Task: estimate the PBEsol result for cubic Laves phase Cr₂Ta.
Answer: density of states N(E) averaged over approximately EF ± 0.2 eV 1.010 states/eV per atom

Q: What does r²SCAN give for MoO₃ (#173) (biaxially strained by -1.2% in the (101̄0) plane)?
A: The E_strained − E_unstrained is 2.115 meV/atom and the mean in-plane normal stress in the tension-positive convention is -2.354 GPa.

Task: estimate the PBEsol+D3(BJ) result for HgCdTe₂ (#160) (remark: doubtful: the gap is so narrow that the bands may be crossed or inverted).
Answer: calculated lowest direct bandgap 0.080 eV

Q: What does SCAN give for GeZr₂TiO₈ (#35) (remark: doubtful: it includes the strain energy of another functional's geometry)?
A: The E_f is -3.16 eV atom⁻¹.